Computed values

Formula & Space group & System & Theory & Remark & Result \\
\hline
monoclinic Ga2O3 & - & Li_Ga-Be_Ga associate & DFT (r2SCAN) & the host may rearrange around Be_Ga–Li_Ga(+1) & pairing energy (Be_Ga^{0} + Li_Ga^{+1} -> (Be_Ga-Li_Ga)^{+1}, > 0 is attractive) 0.36 eV \\
baddeleyite-type HfO2 & - & F_i-Sc_Hf associate & PBE0 & Sc_Hf–F_i(0) can rearrange into a lower defect; the host may rearrange around Sc_Hf–F_i(0); Sc_Hf–F_i can rearrange into a lower defect; the host may rearrange around F_i(0); F_i can rearrange into a lower defect & pairing energy (Sc_Hf^{0} + F_i^{0} -> (Sc_Hf-F_i)^{0}, > 0 is attractive) 0.91 eV \\
wurtzite GaN & P63mc & C on Ga's site next to P on N's site & hybrid DFT (HSE06) & C_Ga–P_N(+1) can rearrange into a lower defect; C_Ga–P_N can rearrange into a lower defect & pairing energy (C_Ga^{+1} + P_N^{0} -> (C_Ga-P_N)^{+1}, > 0 is attractive) 1.63 eV \\
monoclinic ZrO2 & P21/c & Ti on Zr's site next to interstitial O & DFT (r2SCAN) & the host may rearrange around Ti_Zr–O_i(-3) & pairing energy (Ti_Zr^{-1} + O_i^{-2} -> (Ti_Zr-O_i)^{-3}, > 0 is attractive) 0.02 eV \\
alpha-quartz SiO2 & P3221 & Mg on Si's site next to S on O's site & hybrid DFT (HSE06) & Mg_Si–S_O(+3) has rearranged away from the named sites; Mg_Si–S_O(+3) may not be converged; the host may rearrange around Mg_Si–S_O(+3); the host may rearrange around Mg_Si(+1); a lower state of Mg_Si(+1) may be missing; S_O(+2) may not be converged; the host may rearrange around S_O(+2) & pairing energy (Fermi energy at the valence band edge, > 0 is attractive) 7.17 eV \\
HfZrO4 & Pc & La on Zr's site next to Mg on Hf's site, an ordered alloy & hybrid DFT (HSE06) & - & pairing energy (La_Zr^{-1} + Mg_Hf^{-2} -> (La_Zr-Mg_Hf)^{-3}, > 0 is attractive) -0.19 eV \\